formula & symmetry & system & functional & result \\
\hline
Ge3Si & P3m1, trigonal & +1% biaxial strain in the (0001) plane & r²SCAN & cell parameter a 3.988 Å; c-axis lattice parameter 6.507 Å; mass per unit volume 4.558 g cm⁻³; average nearest-neighbor distance ⟨d_NN⟩ 2.429 Å; minimum distance from Ge to its nearest neighbors 2.416 Å; first-shell Ge bond distance (max.) 2.471 Å \\
As2HfTi2Zr & I4mm, tetragonal & at 5 GPa & r²SCAN & cell parameter a 3.721 Å; c-axis lattice parameter 14.66 Å; mass per unit volume 8.428 g cm⁻³; average nearest-neighbor distance ⟨d_NN⟩ 2.675 Å; minimum distance from Hf to its nearest neighbors 2.729 Å; first-shell Hf bond distance (max.) 2.800 Å \\
AlB2N3 & Imm2, orthorhombic & at 8 GPa & r²SCAN & cell parameter a 2.699 Å; b 8.114 Å; c-axis lattice parameter 3.884 Å; mass per unit volume 3.539 g cm⁻³; average nearest-neighbor distance ⟨d_NN⟩ 1.603 Å; minimum distance from B to its nearest neighbors 1.560 Å \\
Sr2Au2Sn & C2/m & - & r²SCAN & cell parameter a 7.952 Å; b 9.115 Å; c-axis lattice parameter 4.688 Å; mass per unit volume 8.333 g cm⁻³; average nearest-neighbor distance ⟨d_NN⟩ 3.011 Å; mean Sr–neighbor distance (15 nearest neighbors) 3.616 Å \\
BiIrTi & F-43m, cubic & at 2 GPa & HSE06 & cell parameter a 6.209 Å; mass per unit volume 12.46 g cm⁻³; average nearest-neighbor distance ⟨d_NN⟩ 2.689 Å; Bi-site bond length averaged over the 4 nearest neighbours 2.689 Å \\
AlB2N2P & I-4m2 & at 5 GPa & r²SCAN & cell parameter a 2.958 Å; c-axis lattice parameter 12.55 Å; mass per unit volume 3.254 g cm⁻³; average nearest-neighbor distance ⟨d_NN⟩ 1.760 Å; minimum distance from P to its nearest neighbors 1.894 Å; first-shell P bond distance (max.) 1.894 Å \\
Fe2NiW & P4/mmm, tetragonal & at 2.5 GPa & r²SCAN & cell parameter a 3.591 Å; c-axis lattice parameter 3.640 Å; mass per unit volume 12.53 g cm⁻³; average nearest-neighbor distance ⟨d_NN⟩ 2.539 Å \\
BaCa2OP2Sr & I4mm, tetragonal & +1% uniaxial strain along [001] & HSE06 & cell parameter a 4.592 Å; c-axis lattice parameter 16.45 Å; mass per unit volume 3.668 g cm⁻³; average nearest-neighbor distance ⟨d_NN⟩ 2.673 Å; minimum distance from P to its nearest neighbors 3.099 Å; mean ε_trans -0.173 % \\